one additional Cl atom incorporated in an amorphous W36Si14N50 matrix, ensemble average over cells
functional: r2SCAN
remark: not checked against measurements; a cell of the glass isn't fully settled; a site's energy may be too low, if the glass itself settled; a most stable site has a host atom moved to another place, and a lower one may have been missed; a learned potential made the glass
zero-point correction to the solution energy at the most stable site (from Cl2 gas): 0.03 eV

one additional N atom incorporated in an amorphous Ru80P20 matrix, ensemble average over cells
functional: r2SCAN
remark: not checked against measurements; a learned potential made the glass
zero-point correction to the solution energy at the most stable site (from N2 gas): 0.03 eV
zero-point correction to the activation energy of permeation (from N2 gas): 0.01 eV
zero-point correction to the activation energy of diffusion: -0.02 eV

one additional N atom incorporated in an amorphous Ru70Ta30 matrix, ensemble average over cells
functional: r2SCAN
remark: not checked against measurements; the glass itself settled at a site, which makes this unsure; a most stable site has a host atom moved to another place, and a lower one may have been missed; a learned potential made the glass
zero-point correction to the solution energy at the most stable site (from N2 gas): 0.02 eV
zero-point correction to the activation energy of diffusion: -0.02 eV